Computed values

| compound | symmetry | system | functional | remark | surface energy per unit area [J/m²] |
|---|---|---|---|---|---|
| TiMoTc | Cmcm | (131) surface | r²SCAN+rVV10 | - | 3.2 |
| Ca₂AgZn₃ (1 1 2̄) | Cm, No. 8 | - | r2SCAN | - | 0.8 |
| Sr2La8ZrSi5O26 | P1 | (100) surface | r2SCAN | - | 0.9 |
| Ca3Au | Pnma | (010) surface | r2SCAN | - | 0.5 |
| Sr2CdAs2 | Cmc21 | (011) surface | r²SCAN+rVV10 | - | 0.8 |
| HfCuGe | P-62m | (20-21) surface | r2SCAN | - | 1.5 |
| Ba5V5O14 | P-3m1 | (11-20) surface | r2SCAN | - | 0.9 |
| molybdenum dinitride (101̄3) | P6̄m2, No. 187 | - | r2SCAN | may be polar | 2.4 |